DFT results

When the (110) surface of tetragonal KTlHg₂Te₄ (I4̄2m, No. 121) is calculated with r²SCAN+rVV10, the surface energy σ is 0.3 J/m^2.
When orthorhombic CuCoO(AsO₄) (Pnnm, No. 58) is calculated with r²SCAN+U+rVV10, the ΔHf is -1.1 eV per atom.
We ran DFT-r2SCAN on the (110) surface of tetragonal FeV₂O₄ (I4₁/amd, No. 141) and found that its surface energy σ is 1.3 J/m^2.
When trigonal ZnPtCrO₃ (P3m1, No. 156) is calculated with r²SCAN+U, the ρ_calc is 8.74 g/cm³, the decomposition energy (negative if stable) is 96 meV per atom and the density of states at the Fermi level is 0.07 per eV per atom.
We ran DFT-r2SCAN on orthorhombic ScRuIr₅SnB (Imm2, No. 44) and found that its ρ_calc is 15.85 g/cm³, its decomposition energy (negative if stable) is 83 meV per atom, its cohesive energy is 6.59 eV per atom and its density of states at the Fermi level is 0.45 per eV per atom.
When orthorhombic Cu₂MnGeO₄ (Pmn2₁, No. 31) (start: HSE06) is calculated with DFT (HSE06), the Eg (HSE06 starting point for G₀W₀) is 1.18 eV.
We ran DFT-r2SCAN on trigonal InTiN₂ (P3, No. 143) and found that its ρ_calc is 6.18 g/cm³ and its decomposition energy (negative if stable) is 67 meV per atom.
When tetragonal ZnMnO₂ (I4̄2m, No. 121) is calculated with r²SCAN+U, the site magnetic moment (max.) is 4.03 Bohr magnetons, the magnetization is 0.00 T and the ferromagnetic stabilization energy relative to the lowest competing magnetic order is -98 meV per magnetic atom.
When orthorhombic Nb₂CrZnB₄ (Pmmm, No. 47) is calculated with DFT-r2SCAN, the ΔHf is -0.4 eV per atom.
When hexagonal MgScV₂MoN₅ (P6₃mc, No. 186) (double counting: fixed, bands: r2scan, kelvin: 600) is calculated with r²SCAN+DMFT at 600 K with a fixed double counting, the smaller of the magnetic-ion shares of the valence and conduction band edge states in DMFT, taken as 0 when no gap exists or a wide band sets it is 0.00 %.
We ran r²SCAN+U on Cu5FeGa6O13 (P-6m2) and found that its ρ_calc is 6.03 g/cm³ and its decomposition energy (negative if stable) is 48 meV per atom.
When monoclinic Mg₂VO₃ (Cm, No. 8) is calculated with r²SCAN+U, the incompressibility is 172 GPa.
When monoclinic Bi₂ZnO₄ (Cc, No. 9) is calculated with r²SCAN+rVV10, the net spin moment is 0.0 μB per atom.
We ran DFT-r2SCAN on Ti2RhCu2Ge2Si2 (P4/nmm) and found that its theoretical energy gap is 0.0 eV.
We ran DFT-r2SCAN on the (011̄2) surface of rhombohedral HfW₄C₅ (R3̄m, No. 166) and found that its surface energy σ is 3.1 J/m^2.
We ran r²SCAN+U on cochromite (CoCr₂O₄) and found that its ρ_calc is 5.18 g/cm³ and its decomposition energy (negative if stable) is -81 meV per atom. Measurements on CoCr2O4 (Fd-3m) find a density of 5.14 g/cm³ (298 K).
When triclinic SnMo₃SiN₅ (P1̄, No. 2) is calculated with r²SCAN+rVV10, the net spin moment is 0.0 μB per atom.
When AlGe2N3 (Pca21) is calculated with DFT-r2SCAN, the ΔHf is -0.6 eV per atom.
We ran DFT-r2SCAN on tetragonal NaMnAs (P4/nmm, No. 129) and found that its theoretical energy gap is 1.0 eV.
When the (221) surface of tetragonal Mn₂CoZn (P4₂/mnm, No. 136) is calculated with DFT-r2SCAN, the surface energy σ is 1.8 J/m^2.
We ran DFT-r2SCAN on Ag2ScRuO5 (P-1) and found that its ρ_calc is 6.01 g/cm³, its decomposition energy (negative if stable) is 55 meV per atom and its cohesive energy is 4.86 eV per atom.
We ran HSE06 fit to orders, Monte Carlo on SrFe2O4 (P21) (couplings: orders-hse06, transition: Néel, kelvin: 300) (remark: classical, and 971 K with the quantum factor) and found that its Néel point from a fit to magnetic orders with the HSE06 hybrid functional is 693 K.
We ran r²SCAN+rVV10 on orthorhombic GaSnTaO₆ (Pnc2, No. 30) and found that its ρ_calc is 7.83 g/cm³, its decomposition energy (negative if stable) is 28 meV per atom and its cohesive energy is 6.00 eV per atom.
We ran r²SCAN+rVV10 on monoclinic GeS₃ (C2, No. 5) and found that its ΔHf is -0.3 eV per atom.
We ran DFT-r2SCAN on cubic LiGa₆As₉ (F4̄3m, No. 216) and found that its theoretical energy gap is 0.0 eV.
When Ba4Mn2TaSbO11F (Cm) is calculated with DFT-HSE06, the theoretical energy gap is 1.5 eV.
When hexagonal Mn₄Co₃Ge (P6̄m2, No. 187) is calculated with DFT-r2SCAN, the incompressibility is 92 GPa.
When rhombohedral LaSc₂NbS₆ (R3, No. 146) is calculated with r²SCAN+rVV10, the ΔHf is -2.0 eV per atom.
When Mg5Mn3O8 (R-3m) is calculated with r²SCAN+U, the V/N is 10 A^3/atom.
When Sc4B (P-3m1) is calculated with DFT-r2SCAN, the ρ_calc is 3.11 g/cm³, the decomposition energy (negative if stable) is 30 meV per atom, the cohesive energy is 4.70 eV per atom and the density of states at the Fermi level is 0.73 per eV per atom.
We ran r²SCAN+rVV10 on hexagonal LaAgMgSe₃ (P6₃/mmc, No. 194) and found that its net spin moment is 0.0 μB per atom.
When Ta2RhZn (R-3m) (no spin) is calculated with DFT-r2SCAN, the ΔHf is -0.2 eV per atom.